First-principles data

At the r2SCAN level, amorphous iron-yttrium-cobalt (67 at.% Fe, 19 at.% Y and 14 at.% Co) (remark: a learned potential made the glass) shows a mass per unit volume of 6.724 g/cm³, an average coordination number of 12.1, a mean bond length ⟨d⟩ of 2.764 Å and an E_form of 0.0898 eV atom⁻¹. At the r2SCAN+rVV10 level, non-crystalline gallium-germanium-antimony-tellurium (20 at.% Ga, 10 at.% Ge, 32 at.% Sb and 38 at.% Te) (remark: a learned potential made the glass) shows a mass per unit volume of 5.699 g/cm³, a Young's modulus of 33.4 GPa, an average coordination number of 3.18, a mean bond length ⟨d⟩ of 2.738 Å and an E_form of -0.0652 eV atom⁻¹. At the r2SCAN+rVV10 level, non-crystalline Zr31.7Ba5.6O50.2N12.5 (remark: a learned potential made the glass) shows a mass per unit volume of 5.558 g/cm³, a Young's modulus of 120 GPa, a mean cationic coordination number ⟨CN⟩ of 6.41, a mean bond length ⟨d⟩ of 2.268 Å and an E_form of -3.18 eV atom⁻¹. At the r2SCAN+rVV10 level, non-crystalline arsenic-selenium-sulfur (5 at.% As, 90 at.% Se and 5 at.% S) (remark: a learned potential made the glass) shows a mass per unit volume of 4.083 g/cm³, a Young's modulus of 11.0 GPa, an average coordination number of 2.05, a mean bond length ⟨d⟩ of 2.353 Å and an E_form of 0.0821 eV atom⁻¹. According to r2SCAN+rVV10, non-crystalline As4Sb3Te3 (remark: a learned potential made the glass) has a mass per unit volume of 5.680 g/cm³, a Young's modulus of 25.7 GPa, an average coordination number of 2.82, a mean bond length ⟨d⟩ of 2.720 Å and an E_form of 0.0818 eV atom⁻¹. According to r2SCAN+rVV10, amorphous B43Al33Si24 oxynitride with 35% N (remark: a learned potential made the glass) has a mass per unit volume of 2.463 g/cm³, a Young's modulus of 106 GPa, a mean cationic coordination number ⟨CN⟩ of 3.63, a mean bond length ⟨d⟩ of 1.637 Å and an E_form of -2.15 eV atom⁻¹. According to r2SCAN+rVV10, non-crystalline indium-germanium-arsenic-tellurium (20 at.% In, 30 at.% Ge, 12 at.% As and 38 at.% Te) (remark: a learned potential made the glass) has a mass per unit volume of 5.689 g/cm³, a Young's modulus of 34.1 GPa, an average coordination number of 3.36, a mean bond length ⟨d⟩ of 2.736 Å and an E_form of -0.0634 eV atom⁻¹. At the r2SCAN+rVV10 level, non-crystalline germanium-tellurium-sulfur (25 at.% Ge, 27 at.% Te and 48 at.% S) (remark: a learned potential made the glass) shows a mass per unit volume of 3.653 g/cm³, a Young's modulus of 15.4 GPa, an average coordination number of 2.51, a mean bond length ⟨d⟩ of 2.364 Å and an E_form of -0.158 eV atom⁻¹. At the r2SCAN+rVV10 level, non-crystalline Hf-Ti-Lu-O (cation ratio Hf:Ti:Lu = 51:35:14) (remark: a learned potential made the glass) shows a mass per unit volume of 7.785 g/cm³, a Young's modulus of 152 GPa, a mean cationic coordination number ⟨CN⟩ of 6.30, a mean bond length ⟨d⟩ of 2.082 Å and an E_form of -3.60 eV atom⁻¹. According to r2SCAN+rVV10, non-crystalline Si25.1Al11.8O53.7N9.5 (remark: a learned potential made the glass) has a mass per unit volume of 2.621 g/cm³, a Young's modulus of 106 GPa, a mean cationic coordination number ⟨CN⟩ of 4.08, a mean bond length ⟨d⟩ of 1.699 Å and an E_form of -2.67 eV atom⁻¹. According to r2SCAN, amorphous iron-cobalt-boron-carbon (80 at.% Fe, 5 at.% Co, 10 at.% B and 5 at.% C) (remark: a learned potential made the glass) has a mass per unit volume of 7.496 g/cm³, an average coordination number of 12.2, a mean bond length ⟨d⟩ of 2.501 Å and an E_form of 0.0988 eV atom⁻¹. According to r2SCAN+rVV10, non-crystalline arsenic-tellurium-selenium (26 at.% As, 50 at.% Te and 24 at.% Se) (remark: a learned potential made the glass) has a mass per unit volume of 5.189 g/cm³, a Young's modulus of 18.2 GPa, an average coordination number of 2.33, a mean bond length ⟨d⟩ of 2.616 Å and an E_form of 0.0656 eV atom⁻¹.